cubic molybdenum (Mo) in Im-3m by rev-vdW-DF2 → atomisation energy per atom 6.76 eV per atom [experiment: cohesive energy 6.88 eV per atom (heat of sublimation)]
tetragonal zirconium dioxide (ZrO2) in P42/nmc, tetragonal structure, in shear on (010) along [001], other stresses relaxed by DFT (PBEsol) (remark: the same calculation in r2SCAN missed its lab check) → theoretical shear strength at the first true-stress peak 1.05 GPa
gas-phase reaction SiH2Cl2 → SiHCl2 + H by ωB97M-V//PBE0-D3(BJ) → ΔH_diss(298 K) of the bond 385.5 kJ mol⁻¹, ΔG (298 K, 1 bar) 348 kJ mol⁻¹, ΔG (500 K, 1 bar) 323 kJ mol⁻¹, ΔG (700 K, 1 bar) 296 kJ mol⁻¹
low-cristobalite SiO2 (101) facet terminated by single silanols at 4.9/nm², I atom (in HHfI2S; bonded to Hf; one of 2 alike) of the adsorbed product of the step O-HfI3* + H2S → O-HfI2(SH)* + HI (earlier: HfI4 binds at O-H and loses I as HI), coverage 0.61 per nm² by PBEsol ΔSCF on r2SCAN+rVV10 geometries (remark: not checked against measurements; the product may have lower forms) → chemical shift ΔEb of the iodine 3d5/2 binding energy relative to iodine bonded to hafnium in HfI4 vapour -1.06 eV
Cs7O in P-6m2, r2SCAN structure by HSE06 + Boltzmann transport with a constant relaxation time (remark: the same calculation in r2SCAN missed its lab check on Hall coefficients for a constant mean free path) → low-field Hall coefficient R0 for H ∥ a at T = 295 K -15.8 ×10⁻¹⁰ m³/C, weak-field ordinary Hall constant at 295 K for a c-axis field (positive if hole-like) -4.42 ×10⁻¹⁰ m³/C, ordinary Hall effect (OHE) coefficient averaged over orientations at 295 K (weak field, negative for electrons) -12.0 ×10⁻¹⁰ m³/C
unsaturated Si bond on an Si atom bonded to one Ge, one O and one Si near the interface of HfO2/SiO2 on Si0.75Ge0.25(001) with the in-plane lattice constant of Si, 0.6 Å into the Si0.75Ge0.25 from interface 1, the upper (001) face of Si0.75Ge0.25 against SiO2, total charge 0, reaction: Si-H → bare Si + H on a nearby anion by RPBE (remark: one path at one site in one model; the same calculation in HSE06 missed its lab check) → forward energy barrier 3.08 eV
aluminum nitride (AlN), beryllium on the aluminum site, charge -1, no free-carrier scattering, 1e20 defects/cm³, averaged over directions by HSE06 (partly with r2SCAN force constants) + T-matrix and Boltzmann transport (remark: the same calculation in r2SCAN missed its lab check on dopants that give free carriers; the defect's scattering is probably a little low) → lattice thermal conductivity at 300 K with defect scattering from force-constant changes only 251 W/(m·K)
bare C54-TiSi2(001), reaction RuCpEt(CO)2 → Ru(C5H5)(CO)2* + Et* (RuCpEt(CO)2 = dicarbonyl(cyclopentadienyl)(ethyl)ruthenium), 1.57 nm² cell by rev-vdW-DF2//r2SCAN+rVV10 (remark: r2SCAN+rVV10 missed its lab check on barriers; a higher saddle may lie on the way; includes a rearrangement of the surface; the adsorbed molecule has a nearly broken bond; the slab has a lower form) → activation barrier from the adsorbed state 1.15 eV
Cl interstitial defect in a low-density amorphous InGaZnO4 network (4.75 g cm⁻³), at a site where it rests at charge -1 as a chloride ion, with Cl bonded to Zn at 2.36 Å, Zn at 2.37 Å, Fermi level at the conduction band minimum, against ½Cl2 by DD-PBE0 (remark: a learned potential made the glass; not checked against measurements; one site in one model) → defect formation energy, q = -1 -2.20 eV
N on O's site in amorphous In-Ga-Zn oxide (In:Ga:Zn = 3:1:1), at an O site originally bonded to Zn at 1.96 Å, Zn at 2.06 Å, In at 2.08 Å, Zn at 2.14 Å, Fermi level at the conduction band minimum, against ½N2 and ½O2 by HSE06 hybrid DFT (remark: a learned potential made the glass; not checked against measurements, and a related check on crystals missed; a single hole may be bound too weakly; one site in one model) → defect formation energy, q = 0 4.30 eV
amorphous phase of In-Ga-Zn-O with 4:2:3 cation stoichiometry, O atom (bonded to 1 In and 2 Ga; 2.85 Å from the defect) at interstitial H (charge -1; as a hydroxyl; nearest metals Zn at 2.3 Å, Ga at 2.5 Å, Zn at 2.6 Å, In at 2.8 Å and Zn at 2.9 Å) by r2SCAN meta-GGA (remark: not checked against measurements; a learned potential made the glass; it may ionize in a larger cell; metals trap two of the electrons, and in HSE06 such forms are almost never as stable as charge +1; includes a lasting rearrangement of the glass; without the cell's charged background, about 0.2 eV higher per unit of positive charge; with the core hole its sign may differ) → O 1s XPS binding energy shift (initial-state approximation) referenced to the mean of all O sites in the defect-free film 0.39 eV, initial-state O 1s core-level shift (CLS) from the same atom's binding energy in the pristine structure 0.01 eV
the reaction SiICH2CHCH2* → CH2CHCH2* + SiI* on Ni-terminated δ-Ni2Si(100) (axes b < a < c) by rev-vdW-DF2 (remark: the saddle has no imaginary mode on a rigid slab; an earlier saddle may be higher) → C-Si bond length in the transition state (breaking bond) 2.86 Å, net atomic Bader charges summed over the adsorbate in the transition state -0.07 e, ZPE difference between transition state and initial state -0.04 eV
monoclinic HfO2 in P21/c, Bi on Hf's site, net spin 1 μB at charge 0 and 0 μB at charge -1 by DD-r2SCAN (remark: one charge is never the lowest (negative U); such barriers missed their lab check, and real ones can be far lower) → Eb,n (classical, CC diagram, q = 0 before capture) 2.38 eV
cubic BAs in F-43m, Sb on B's site, charge +1, 1 unpaired electron by HSE06 hybrid DFT (remark: from a small supercell, whose images affect the defect strongly) → d(Sb–As) for the 3 closest As atoms 2.47 Å, Sb–As stretching force constant for the 3 nearest As neighbors 11.4 eV/Å², 4th shortest Sb–As interatomic distance 2.47 Å, k_stretch(Sb–As) for the 4th nearest As 13.1 eV/Å²
bare amorphous Al2O3, reaction Hf(NMe2)4 → Hf(NMe2)3* + NMe2* (Hf(NMe2)4 = tetrakis(dimethylamido)hafnium) at a full inhibitor layer of (dimethylamino)trimethylsilane (bound by SiMe3(NMe2) → SiC4H12N* + CH3*; 0.9 per nm²), 1.11 nm² cell by r2SCAN+rVV10 (remark: an unconfirmed saddle; one patch of a glass that a learned potential made) → reacting Hf···O separation at the transition state 2.13 Å, reacting N···Al separation at the transition state 1.86 Å, reacting Hf···N separation at the transition state 3.23 Å, reacting O···Al separation at the transition state 1.77 Å
gas-phase oxidative addition WCp2 + HCl → WHCp2Cl by ωB97M-V//ωB97X-D3(BJ) (remark: this method missed its lab check on activation energies; strong spin-orbit coupling is left out) → 298 K activation enthalpy for the singlet channel measured from the separated-reactant asymptote 26.2 kJ mol⁻¹
Ni adatom on free-standing single-layer 1T-PtSe2 with a V_Pt monovacancy, at the transition state for passing through by r2SCAN+rVV10 → deformation energy of the sheet 1.84 eV
gas-phase reaction CF2CCHC(CF2)OH → CF2CCHC(CF2)O + H by a collision-limit estimate on PBE0-D3(BJ) with Lindemann falloff (remark: not checked against measurements) → upper-limit log10 k (k in s⁻¹) at 300 °C with 100 Pa of N2 as bath gas -13.1
amorphous In-Ga-Zn oxide (In:Ga:Zn = 5:1:3), O atom (bonded to 3 In and 1 Zn at 1.93 to 2.26 Å), defect-free, quenched sample 2 by r2SCAN with semicore states (remark: such values missed their lab check; a learned potential made the glass) → C_Q(¹⁷O) 2.24 MHz
N(CH3)3(ads) on Ru(0001) by optB88-vdW//rev-vdW-DF2 (remark: the same calculation in rev-vdW-DF2 missed its lab check on binding energies) → G_ads (harmonic), 10 Pa, 200 °C -0.07 eV, G_ads (harmonic), 10 Pa, 300 °C 0.19 eV, G_ads (harmonic), 10 Pa, 400 °C 0.44 eV
gas-phase reaction Hf(NEt2)4 + HF → HfF(NEt2)3 + HNEt2 by transition-state theory on r2SCAN-D4//PBE0-D3(BJ) (remark: not checked against measurements; the reactants first form a complex; the barrier from the reactants' complex may be much higher) → log10 of the reaction frequency per molecule (s⁻¹) in 100 Pa of co-reactant at 300 °C 6.4, log10 of the reaction frequency per molecule (s⁻¹) in 100 Pa of co-reactant at 400 °C 5.8
Si0.5Ge0.5(100)-(2×1), with one H on each dimer atom, C atom (in C2H5; bonded to 2 H and C, and to Si of the surface) of reacted C2H4 (turned into C2H5 (with H from the slab, on Si)), coverage 0.82 per nm² by HSE06 ΔSCF on r2SCAN+rVV10 geometries (remark: one random arrangement of the alloy; other products may be lower) → C 1s XPS peak position on a binding-energy scale zeroed at the adsorbate-free surface's vacuum level and calibrated with one measured line 288.79 eV
the reactant complex of the gas-phase ligand exchange Ru(EtCp)(dmpd) + Al(CH3)3 → Ru(dmpd)(CH3) + Al(EtCp)(CH3)2, singlet; dmpd: 2,4-dimethylpentadienyl by ωB97X-D3(BJ) → interatomic distance R(Ru-C) for the bond cleaved during the reaction 2.18 Å, Ru-C MBO (bond broken on reaction) 2.40, interatomic distance R(Al-C) for the bond cleaved during the reaction 1.99 Å, Al-C MBO (bond broken on reaction) 1.06, Ru-C internuclear distance for the bond formed in going from reactants to products 3.84 Å, Mayer bond order of the Ru–C bond formed in the reaction 0.00
C in Fd-3m, F on C's site, charge -2, spin 1/2, about Cs symmetry, nucleus: C with 4 C at 1.48 to 1.56 Å, 1.48 Å from the atom with the most spin, mean of 2 alike by PBEsol on HSE06 geometries → A_iso(¹³C) -11.9 MHz, b(¹³C) (where A∥ = a + 2b) 0.99 MHz, spin-up minus spin-down electron count in the atom's Voronoi cell 0.001 electrons
Ni3Ti-type HfPd3, r2SCAN structure by PBEsol + Boltzmann transport with a constant mean free path (remark: the same calculation in r2SCAN missed its lab check) → Hall carrier concentration nH at 295 K (from the magnitude of the mean RH) 1.51 ×10²² cm⁻³, Hall mobility at 295 K divided by the mean free path in nm 1.06 cm2/V·s
gas-phase dissociative ionization e⁻ + GeH2Et → GeH2⁺ (as loosely held pieces) + C2H5 + 2 e⁻ by ωB97M-V//ωB97X-D3(BJ) (remark: not checked against measurements) → thermodynamic threshold (T = 0 K) 10.67 eV
porous organosilica glass (SiCOH) with Me/Si = 2/3 (simulation cell: Si27C18O45H54), one H2O molecule, at one cell's lowest site, centred 2.37 Å from the nearest atom of the undisturbed glass, closest contact H to O 2.02 Å by r2SCAN on r2SCAN+rVV10 geometries (remark: not checked against measurements; the glass is a bond-switching model) → dissolution energy (referenced to the free gas, negative if favorable) -0.36 eV
first transition state in the aqueous cleavage of the Si-Si bond of SiH-Si at a corner of a ten-atom cage cut from silicon and capped with H, as on a (111) face (a cluster model of silicon) by F⁻, 3 further explicit waters, etchant at 1 mol/L, associative path; at this point: Si-F forms by ωB97M-V/SMD//B3LYP-D4 → Si-Si WBO (bond to leaving group) 0.91, IAO net charge q(Si) of the central atom 0.17 e, IAO atomic charge on the departing Si atom 0.15 e, Wiberg bond order of the Si–F bond being formed 0.10
gaseous AgBr, name: silver monobromide by ωB97M-V without VV10//ωB97X-D3(BJ) (remark: not checked against measurements) → isotropic static electronic polarizability 7.42 Å³
gaseous MoF6, name: molybdenum hexafluoride by binary-encounter-Bethe (BEB) theory on Hartree-Fock orbitals with an ωB97M-V threshold (remark: not checked against measurements; Hartree-Fock's electronic state may differ from DFT's) → total electron impact ionisation cross-section at 20 eV 0.420 Å², total electron impact ionisation cross-section at 30 eV 2.89 Å², total electron impact ionisation cross-section at 50 eV 6.05 Å², total electron impact ionisation cross-section at 70 eV 7.59 Å², total electron impact ionisation cross-section at 100 eV 8.52 Å², total electron impact ionisation cross-section at 200 eV 8.26 Å²
Sc-doped wurtzite GaN with Sc on 50% of cation sites, stress-free, one quasi-random Ga24Sc24N48 cell by DFT (PBEsol) (remark: not checked against measurements) → kt^2 27.0 %
gaseous NbBr2, name: niobium dibromide by B2GP-PLYP-D3(BJ)//ωB97X-D3(BJ) (remark: the doublet is spin-contaminated, so the true gap may differ much) → change in electronic energy from quartet to doublet 0.55 eV